First-principles data

## Zr2Ag3 (space group P4/nmm, tetragonal), (111) surface plane
r2SCAN+rVV10 results
surface energy: 1.8 J/m2

## Cu8Mg4Ge4Te15S (space group Cm, monoclinic), (40-1) surface plane
r2SCAN meta-GGA results
remark: may be polar
surface energy: 0.4 J/m2

## Ba3CeRu2O9 (space group P63/mmc, hexagonal), (10-10) surface plane
r2SCAN meta-GGA results
surface energy: 1.2 J/m2

## GdTh5 (space group Cmmm, orthorhombic), (131) surface plane
r2SCAN meta-GGA results
surface energy: 1.0 J/m2

## Sc5Si4 (space group Pnma), (100) surface
DFT (PBEsol) results
surface energy: 1.5 J/m2

## Sr2B2O5 (space group P21/c, monoclinic), (001) surface plane
r2SCAN meta-GGA results
surface energy: 0.5 J/m2

## Ta3AlC2 (space group P63/mmc, hexagonal), (10-11) surface plane
r2SCAN meta-GGA results
surface energy: 2.5 J/m2

## Nb2GaC MAX phase (space group P63/mmc), (20-21) surface
r2SCAN meta-GGA results
surface energy: 2.2 J/m2

## BaSr4U3O14 (space group Cmce, orthorhombic), (111) surface plane
r2SCAN meta-GGA results
surface energy: 0.9 J/m2

## BiIn3Te2 (space group I4/mmm, tetragonal), (001) surface plane
r2SCAN meta-GGA results
surface energy: 0.3 J/m2

## MgZnGa (space group C2/m, monoclinic), (11-2) surface plane
r2SCAN meta-GGA results
surface energy: 0.8 J/m2

## Ca3Pt4Cd8 (space group Fm-3m, cubic), (110) surface plane
r2SCAN meta-GGA results
surface energy: 0.9 J/m2

## Ba5Ga4Se10 (space group Fmm2, orthorhombic), (111) surface plane
r2SCAN meta-GGA results
surface energy: 0.4 J/m2

## Cs6SI4 (space group R-3c, rhombohedral), (12-32) surface plane
r2SCAN+rVV10 results
surface energy: 0.2 J/m2

## Ta2Si (space group Fddd, orthorhombic), (112) surface plane
r2SCAN meta-GGA results
surface energy: 2.9 J/m2

## TlHgCl3 (space group Pnma, orthorhombic), (112) surface plane
r2SCAN+rVV10 results
surface energy: 0.3 J/m2

## Sc2MoO6 (space group P321, trigonal), (01-11) surface plane
r2SCAN+rVV10 results
surface energy: 1.2 J/m2

## Os2Ir (space group Cmcm, orthorhombic), (130) surface plane
r2SCAN meta-GGA results
surface energy: 3.4 J/m2

## LaAl12 (space group I4/mmm, tetragonal), (100) surface plane
r2SCAN meta-GGA results
surface energy: 0.9 J/m2

## MgPd2Cu (space group I4/mmm, tetragonal), (114) surface plane
r2SCAN meta-GGA results
surface energy: 1.4 J/m2

## W7Mo24Ge (space group Fm-3m, cubic), (110) surface plane
r2SCAN meta-GGA results
surface energy: 3.0 J/m2

## A15 Nb3Sn (space group Pm-3n, cubic), (321) surface plane
r2SCAN meta-GGA results
surface energy: 2.1 J/m2

## Ta8Zn (space group I4/mmm), (210) surface
r2SCAN meta-GGA results
surface energy: 2.6 J/m2

## SrNi2Al9 (space group P6/mmm), (11-21) surface, no spin
r2SCAN meta-GGA results
surface energy: 1.1 J/m2

## Fe8Al (space group R-3, rhombohedral), (5-4-13) surface plane
r2SCAN meta-GGA results
surface energy: 2.6 J/m2

## Mg16Ti7GeO32 (space group C2), (100) surface
r2SCAN meta-GGA results
remark: perhaps lowered by a distortion
surface energy: 2.1 J/m2

## ZrGe2O6 (space group C2/c, monoclinic), (11-1) surface plane
r2SCAN meta-GGA results
surface energy: 0.8 J/m2

## SrSn3Se4 (space group R-3m), (0001) surface
r2SCAN+rVV10 results
surface energy: 0.4 J/m2

## Nb3AsTe3 (space group P63/m), (20-21) surface
r2SCAN+rVV10 results
surface energy: 1.0 J/m2

## Hf24MnSi15 (space group Imm2), (101) surface
r2SCAN meta-GGA results
surface energy: 2.3 J/m2

## alpha-SrCN2 (space group Pnma), (111) surface
r2SCAN+rVV10 results
surface energy: 0.7 J/m2

## KBi5Nb4O18 (space group Cm, monoclinic), (111) surface plane
r2SCAN meta-GGA results
surface energy: 0.8 J/m2